* MgCdGe2P3As (space group P1), +4.5% uniaxial strain along [010]: TASK calculated smallest direct gap 1.934 eV